Q: What does HSE06 hybrid DFT give for tetragonal TaPt₂Ag intermetallic in P4/mmm?
A: The density of states within about 0.2 eV of the Fermi level is 0.504 states/eV per atom and the mean Fermi velocity is 5.025 10⁵ m/s.

Q: What does GGA-PBEsol give for rhombohedral InAl₂B₂As₅ in R3m (shear strain of +3.38% between the [112̄0] and [0001] directions)?
A: The lowest optical phonon at the zone centre (negative if imaginary) is 32.85 cm⁻¹.

Q: What does GGA-PBEsol give for TlLiCu2Br4 in I222?
A: The volume is 26.6 Å³ per atom.

Task: estimate the HSE06 hybrid DFT result for Pd2PtSn in P4/mmm (-4.5% biaxial strain in the (001) plane, other dimensions held) (remark: without LO-TO splitting).
Answer: top optical phonon 255 cm⁻¹